First-principles data

Zr2Mn2C3 (#12) | r2SCAN | largest sphere-integrated spin magnetic moment: 1.99 Bohr magnetons
ScZrSb2 (#166) | r2SCAN+rVV10 | Re(ε) at 633 nm: 6.9 | absorptive part ε2 of the complex permittivity for 633 nm light: 15
C6H18MgN4O12S2 (#2) | r2SCAN+rVV10 shifted to the HSE06 gap | n (λ = 589 nm, E at 42° to c): 1.50 | n (λ = 589 nm, E at 48° to c): 1.66 | 589 nm refractive index along an indicatrix axis inclined at 37° to b: 1.68
Hf7AuC5 (Cmcm) | r2SCAN | Bader partial charge averaged over Hf sites: 1.85 e | Bader partial charge averaged over Au sites: -2.15 e | Bader partial charge averaged over C sites: -2.16 e
PdGa6Ge2 (P-62m) | r2SCAN | distance between the nearest gallium and germanium atoms: 2.59 Å | distance between the nearest palladium and gallium atoms: 2.62 Å
LiBa3IrO6 (#15) | r2SCAN | effective hole mass mh parallel to [101]: 13 m₀ | hole effective mass along b: 41 m₀
Ti4GaAl (C2/m) | r2SCAN | Ti 3d orbital occupancy per atom: 2.9 | EF-referenced center of mass of the occupied Ti 3d partial DOS: -1.11 eV | Ga 4s orbital occupancy per atom: 1.2 | EF-referenced center of mass of the occupied Ga 4s partial DOS: -6.78 eV | Ga 4p orbital occupancy per atom: 2.6 | EF-referenced center of mass of the occupied Ga 4p partial DOS: -2.60 eV
Mg2NiIr5B2 (P4/mbm) | r2SCAN | Ni 3d orbital occupancy per atom: 8.6 | EF-referenced center of mass of the occupied Ni 3d partial DOS: -2.25 eV | Ir 5d orbital occupancy per atom: 8.1 | EF-referenced center of mass of the occupied Ir 5d partial DOS: -3.23 eV | B 2p orbital occupancy per atom: 2.7 | EF-referenced center of mass of the occupied B 2p partial DOS: -5.35 eV
La2Rh3ZnGa4 (#115) | r2SCAN | formation energy per atom: -0.76 eV per atom
ordered Rb0.5Li0.5LaO2 (#63) | r2SCAN shifted to the HSE06 gap | long-wavelength refractive index: 1.87 | electronic part of the relative permittivity (εel): 3.50 | index of refraction n for 589 nm light: 1.90 | birefringence Δn at long wavelengths: 0.021 | birefringence at a wavelength of 589 nm: 0.023 | Abbe number (νd): 36
Ba7In4Ge9 (#42) | r2SCAN | 5d-projected local density of states at the Fermi level per eV per barium atom: 0.61 | 5s-projected local density of states at the Fermi level per eV per indium atom: 0.070 | 5p-projected local density of states at the Fermi level per eV per indium atom: 0.23 | 4s-projected local density of states at the Fermi level per eV per germanium atom: 0.038 | 4p-projected local density of states at the Fermi level per eV per germanium atom: 0.43
Cu2Ge2AsP3 (C2) | r2SCAN | magnitude of e²qQ/h at the Ge site: 4.55 MHz | highest-frequency Ge NQR line: 0.733 MHz | zz component of the As electric-field-gradient tensor in its principal axis system: -11.9 ×10²¹ V/m² | asymmetry parameter of the electric field gradient at As: 0.78 | magnitude of e²qQ/h at the As site: 89.4 MHz | highest-frequency As NQR line: 49.0 MHz
C18H20CuN6O8 (#2) | r2SCAN+rVV10 | average electron effective mass: 18.00 m₀
VO2F (#1) | r2SCAN with spin–orbit coupling | spin splitting of the valence band: 0.00 meV | SOC-induced conduction-band spin splitting: 1 meV
CaScSi2 (#38) | r2SCAN | Bader partial charge averaged over Ca sites: 1.29 e | Bader partial charge averaged over Sc sites: 1.46 e | Bader partial charge averaged over Si sites: -1.38 e
KCo2In9 (#191) | r2SCAN | Re(ε) at 633 nm: -3.2 | absorptive part ε2 of the complex permittivity for 633 nm light: 33
Cs2RbSrBr5 (#71) | r2SCAN+rVV10 | distance between the nearest strontium and bromine atoms: 2.87 Å | distance between the nearest cesium and bromine atoms: 3.54 Å | distance between the nearest rubidium and bromine atoms: 4.04 Å
NbRu4Sn3 (#139) | r2SCAN (remark: metallic, and in good metals electrons carry most of the heat) | Pugh ratio (K/G): 2.76 | longitudinal sound velocity vL: 5.35 km s⁻¹ | shear wave velocity: 2.65 km s⁻¹ | mean sound speed: 2.97 km s⁻¹ | Debye temperature: 349 K | κph,min: 0.92 W m⁻¹ K⁻¹
LiCrHfS4 (#74) | r2SCAN | hole eff. mass (a direction): 1.8 m₀ | effective mass of holes in the c direction: 2.4 m₀ | hole effective mass along b: 2.4 m₀
CmHTe (#187) | r2SCAN | average electron effective mass: 0.52 m₀
Fr2PdSe2 (#71) | r2SCAN+rVV10 | hole effective mass along b: 0.70 m₀ | hole eff. mass (a direction): 1.1 m₀ | effective mass of holes in the c direction: 1.3 m₀
ZnV3O8 (#11) | r2SCAN+U shifted to the HSE06 gap | long-wavelength refractive index: 2.19 | electronic part of the relative permittivity (εel): 4.78 | index of refraction n for 589 nm light: 2.48 | birefringence Δn at long wavelengths: 0.236 | birefringence at a wavelength of 589 nm: 0.631 | direct absorption onset at α = 1 μm⁻¹: 2.11 eV
Li8Sb2Se (#71), recoil-free γ-ray resonance absorption by antimony-121 | r2SCAN | chemical isomer shift of antimony with respect to InSb: 2.06 mm/s | nuclear quadrupole coupling constant of antimony: 2.15 mm/s | zz component of the Sb electric-field-gradient tensor in its principal axis system: -4.91 ×10²¹ V/m² | asymmetry parameter of the electric field gradient at Sb: 0.21
Cs2SiSe4 (#12) | r2SCAN with spin–orbit coupling | spin splitting of the valence band: 0.00 meV | spin-splitting parameter α of the valence band: 0.00 eV Å | SOC-induced conduction-band spin splitting: 0.00 meV | spin-splitting parameter α of the conduction band: 0.00 eV Å
Sr3Cu4Sn4 (#217) | r2SCAN | magnitude of e²qQ/h at the Cu site: 0.498 MHz | highest-frequency Cu NQR line: 0.249 MHz | zz component of the Sn electric-field-gradient tensor in its principal axis system: -3.13 ×10²¹ V/m² | asymmetry parameter of the electric field gradient at Sn: 0.00
Ca2Fe2Si2N (#12) | r2SCAN | shear modulus G: 61.4 GPa | Young's modulus (Y): 149 GPa | Poisson ratio: 0.21 | crystallographic density Dx: 3.87 g/cc | modulus of hydrostatic compression: 86.6 GPa | universal anisotropy: 0.32
ordered LaIn2.5Ga0.5 (#38) | r2SCAN | zz component of the Ga electric-field-gradient tensor in its principal axis system: 0.58 ×10²¹ V/m² | asymmetry parameter of the electric field gradient at Ga: 0.60 | magnitude of e²qQ/h at the Ga site: 2.41 MHz | highest-frequency Ga NQR line: 1.27 MHz
Mn3Ti3Sb2O16 (#1) | r2SCAN+U | C24: -4.7 GPa | C25: 0.8 GPa | C26: 7.8 GPa | C34: -1.9 GPa | C35: 7.1 GPa | C36: 2.1 GPa
La2PdAu3In4 (#115) | r2SCAN | Au 5d orbital occupancy per atom: 9.6 | EF-referenced center of mass of the occupied Au 5d partial DOS: -4.96 eV | In 5s orbital occupancy per atom: 1.2 | EF-referenced center of mass of the occupied In 5s partial DOS: -5.82 eV | In 5p orbital occupancy per atom: 2.3 | EF-referenced center of mass of the occupied In 5p partial DOS: -2.74 eV
Tl2BeSnF6 (P1) | r2SCAN | Tl 6s orbital occupancy per atom: 1.8 | barycentre of the filled part of the Tl 6s band referenced to the valence band edge Ev: -2.83 eV | Tl 6p orbital occupancy per atom: 0.5 | barycentre of the filled part of the Tl 6p band referenced to the valence band edge Ev: -3.35 eV | Sn 5s orbital occupancy per atom: 1.5 | barycentre of the filled part of the Sn 5s band referenced to the valence band edge Ev: -3.19 eV
ZrTi2NiIr2Al3 (Amm2) | r2SCAN | Ir 5d orbital occupancy per atom: 8.0 | EF-referenced center of mass of the occupied Ir 5d partial DOS: -3.40 eV | Al 3p orbital occupancy per atom: 2.4 | EF-referenced center of mass of the occupied Al 3p partial DOS: -3.27 eV
Sr2RhCu3Ga4 (#115) | r2SCAN (remark: metallic, and in good metals electrons carry most of the heat) | Pugh ratio (K/G): 2.52 | longitudinal sound velocity vL: 4.14 km s⁻¹ | shear wave velocity: 2.11 km s⁻¹ | mean sound speed: 2.36 km s⁻¹ | Debye temperature: 265 K | κph,min: 0.66 W m⁻¹ K⁻¹